Formula & Space group & System & Theory & Remark & Result & lab value \\
\hline
PbSrTi$_2$O$_6$ & #99 & - & DFT (PBEsol) & - & calculated density 6.724 g/cm3; average distance from each atom to its closest neighbor 2.055 Å; a-axis lattice constant 3.898 Å; lattice parameter c 7.906 Å; avg. NN distance at the Pb site (12 neighbors) 2.791 Å & - \\
Sc$_6$CdB$_2$Sb & #123 & - & DFT (PBEsol) & - & calculated density 4.460 g/cm3; average distance from each atom to its closest neighbor 2.488 Å; a-axis lattice constant 4.594 Å; lattice parameter c 9.272 Å; avg. NN distance at the Cd site (12 neighbors) 3.252 Å & - \\
Be2C & Fm-3m & +1.6% biaxial strain in the (110) plane & DFT (PBEsol) & - & calculated density 2.413 g/cm3; average distance from each atom to its closest neighbor 1.873 Å; shortest center-to-vertex distance in the Be coordination polyhedron 1.873 Å; largest Be–ligand distance in the first coordination shell 1.900 Å; strain perpendicular to the (110) plane -0.330 % & unstrained Be2C (Fm-3m): density 2.42 g/cm³ \\
SnSiO$_4$ & #109 & - & DFT (PBEsol) & - & calculated density 5.811 g/cm3; average distance from each atom to its closest neighbor 1.813 Å; a-axis lattice constant 6.381 Å; lattice parameter c 5.916 Å; avg. NN distance at the Sn site (6 neighbors) 2.034 Å & - \\
CuPt-ordered InGaAs2 & R3m & - & DFT (PBEsol) & - & calculated density 5.450 g/cm3; average distance from each atom to its closest neighbor 2.500 Å; a-axis lattice constant 4.156 Å; lattice parameter c 20.43 Å; avg. NN distance at the As site (4 neighbors) 2.550 Å & - \\
BiOI & Pnma & - & r2SCAN+D3(BJ) & - & calculated density 7.609 g/cm3; average distance from each atom to its closest neighbor 2.508 Å; a-axis lattice constant 7.585 Å; cell parameter along the b axis 4.031 Å; lattice parameter c 10.04 Å; avg. NN distance at the O site (3 neighbors) 2.231 Å & BiOI (P4/nmm): density 7.922 g/cm³ \\
palladium & #225 & +1% biaxial strain in the (001) plane & DFT (PBEsol) & - & calculated density 12.09 g/cm3; average distance from each atom to its closest neighbor 2.733 Å; shortest center-to-vertex distance in the Pd coordination polyhedron 2.733 Å; largest Pd–ligand distance in the first coordination shell 2.767 Å; strain perpendicular to the (001) plane -1.497 % & unstrained Pd (Fm-3m): density 12 g/cm³ (near STP) \\
AlInN$_2$ & #166 & - & DFT (PBE) & - & calculated density 6.579 g/cm3; average distance from each atom to its closest neighbor 2.174 Å; a-axis lattice constant 3.103 Å; lattice parameter c 30.85 Å; avg. NN distance at the Al site (6 neighbors) 2.120 Å & - \\
GaN & P63/mmc & - & DFT (PBE) & - & calculated density 6.952 g/cm3; average distance from each atom to its closest neighbor 2.155 Å; a-axis lattice constant 3.009 Å; lattice parameter c 5.101 Å; minimum Ga–neighbor distance d$_{min}$ 2.155 Å & GaN (wurtzite, P63mc): density 6.15 g/cm³ (300 K) \\
Mg$_2$Zn$_5$STe$_6$ & #160 & - & DFT (PBE) & - & calculated density 4.723 g/cm3; average distance from each atom to its closest neighbor 2.635 Å; a-axis lattice constant 4.359 Å; lattice parameter c 75.20 Å; avg. NN distance at the Mg site (4 neighbors) 2.764 Å & - \\
Cr$_3$Pb & #223 & - & DFT (PBEsol) & doubtful & calculated density 10.88 g/cm3; average distance from each atom to its closest neighbor 2.473 Å; a-axis lattice constant 4.804 Å; avg. NN distance at the Pb site (12 neighbors) 2.686 Å & - \\
silver bifluoride & #166 & at 12 GPa & DFT (PBEsol) & - & calculated density 6.207 g/cm3; average distance from each atom to its closest neighbor 1.435 Å; shortest center-to-vertex distance in the F coordination polyhedron 1.124 Å; largest F–ligand distance in the first coordination shell 1.124 Å; volumetric strain -29.45 % & - \\
L12 LaPb$_3$ & #221 & - & DFT (PBE) & - & calculated density 10.25 g/cm3; average distance from each atom to its closest neighbor 3.519 Å; a-axis lattice constant 4.976 Å; avg. NN distance at the Pb site (12 neighbors) 3.519 Å & a = 4.903 Å (ordered Cu3Au type) \\
SiGe & P63/mmc & - & DFT (PBE) & - & calculated density 4.553 g/cm3; average distance from each atom to its closest neighbor 2.640 Å; a-axis lattice constant 3.787 Å; lattice parameter c 5.914 Å; minimum Si–neighbor distance d$_{min}$ 2.640 Å & - \\
SnZr2N4 & Imma & - & DFT (PBE) & - & calculated density 6.151 g/cm3; average distance from each atom to its closest neighbor 2.128 Å; a-axis lattice constant 6.405 Å; cell parameter along the b axis 6.517 Å; lattice parameter c 9.241 Å; mean first-shell distance at the Zr site 2.175 Å & - \\
Cu$_2$InScO$_4$ & #10 & - & DFT (PBEsol) & - & calculated density 5.521 g/cm3; average distance from each atom to its closest neighbor 1.902 Å; a-axis lattice constant 5.664 Å; cell parameter along the b axis 3.258 Å; lattice parameter c 6.010 Å; ∠(a, c) of the conventional cell 107.9 degrees & - \\